Compound  Symmetry  System  Method  Result
Fr2CuAgO4  Amm2, #38  -  HSE  lattice parameter a 5.700 Å; lattice parameter b 5.521 Å; length of lattice vector c 12.47 Å; ρ 5.766 g cm⁻³; average nearest-neighbor distance ⟨d_NN⟩ 2.139 Å; shortest bond length from O to its first coordination sphere 1.823 Å
ordered CdSnAs0.5Sb1.5  C2, #5  ε_[100] = +1.5%, uniaxial  SevenNet-l3i5 (machine-learned potential)  cell volume per atom 35 Å³ per atom
ordered Sn0.25Ge0.375Si0.375  Cmm2, #35  -  HSE  cell volume per atom 24 Å³ per atom
AgInSnTe3Se  P1  -  M06-HF  theoretical band gap 6.0 eV